First-principles data

Compound, Case, Functional, Remark, Free-surface segregation energy from a substitutional site in bulk IrAl (negative if bound) (solute on the IrAl fracture surface) [eV]
Ti on the Al site at the coincidence interface between IrAl(110) and O-terminated α-quartz SiO₂(0001), "one solute atom per 1.27 nm², matched at 10:6 surface cells, rotated by 0°, SiO2 strained by 1.4% and -0.6%", DFT (r2SCAN), "not checked against measurements; an idealized interface, with no sites tried inside the SiO2; the partner has distorted; the host has moments that may be an artifact; the conductor would break within itself first; the fracture surfaces are metastable; the bare oxygen-rich face may have a lower form", -0.60